Calculations on the 96 O atoms in amorphous InGaZnO4 (cooled at 3 K/ps) (defect-free, quenched sample 2) with r2SCAN (remark: such values missed their lab check; a learned potential made the glass) yield a mean abs(C_Q) of O-17 over all sites of 3.84 MHz, a mean absolute ¹⁷O quadrupolar coupling constant C_Q over the 54 sites coordinated by 3 metal atoms of 4.75 MHz and a mean absolute ¹⁷O quadrupolar coupling constant C_Q over the 42 sites coordinated by 4 metal atoms of 2.68 MHz.